Calculated properties

Formula; Case; Method; Remark; log10 of an upper bound on the high-pressure rate constant in s⁻¹ at 200 °C; log10 of an upper bound on the high-pressure rate constant in s⁻¹ at 300 °C; log10 of an upper bound on the high-pressure rate constant in s⁻¹ at 400 °C
gas-phase reaction ZnFCl → ZnCl + F; -; a collision-limit estimate on ωB97M-V//PBE0-D3(BJ); not checked against measurements; -38.5; -28.8; -22.0
the gas-phase reaction InMe2I → InMeI + Me; -; a collision-limit estimate on r2SCAN-D4//PBE0-D3(BJ); not checked against measurements; -7.1; -2.6; 0.5
gas-phase reaction OsCp2 → OsCp + Cp; -; a collision-limit estimate on CCSD(T)//PBE0-D3(BJ); not checked against measurements; -48.9; -36.6; -27.9
gas-phase reaction Ir(iPr-amd)(chd) → Ir(chd) + iPr-amd; chd: 1,3-cyclohexadiene, iPr-amd: N,N'-diisopropylacetamidinato; a collision-limit estimate on PBE0-D3(BJ); not checked against measurements; -32.4; -23.0; -16.4
the gas-phase reaction InCl2(OtBu) → InCl(OtBu) + Cl; -; a collision-limit estimate on CCSD(T)//PBE0-D3(BJ); not checked against measurements; -22.7; -15.7; -10.9
gas-phase reaction Mo(CO)5(OH2) → Mo(CO)4(OH2) + CO; -; a collision-limit estimate on r2SCAN-D4//PBE0-D3(BJ); not checked against measurements; 0.6; 3.5; 5.6
the gas-phase reaction HfCp2(NEt2)2 → HfCp2(NEt2) + NEt2; -; a collision-limit estimate on r2SCAN-D4//PBE0-D3(BJ); not checked against measurements; -9.3; -4.0; -0.4
gas-phase reaction Si(NHEt)(OMe)3 → Si(OMe)3 + NHEt; -; a collision-limit estimate on PBE0-D3(BJ); not checked against measurements; -28.0; -19.6; -13.7